Calculated properties

compound; functional; remark; result
Pm-3m BaSnO3 (110) covered by R-3m B6As (10-11); r²SCAN+rVV10 with HSE06 band edges; -; "ΔE_v (B6As relative to BaSnO3) 1.76 eV; ΔE_c (B6As relative to BaSnO3) 2.57 eV"
Lu/BeTe (110) interface; r²SCAN with HSE06 band edges; "this method failed a lab check: a barrier's change between two contacts on one III–V crystal; this method failed a lab check: a barrier's change between two nitrides or other such compounds on Si or Ge"; "electron barrier height 0.913 eV; hole barrier height 1.50 eV"
Im-3m W (110) on a P42/mnm IrO2 (100) substrate; r²SCAN+rVV10; -; "work of separation (WoS) 5.02 J m⁻²; shortest nearest-neighbor distance across the interface 2.03 angstrom; Φ(W) − Φ(IrO2) -1.18 eV"
Ru2Si/Si (111) interface; r²SCAN with HSE06 band edges; -; "electron barrier height 0.660 eV; hole barrier height 0.459 eV"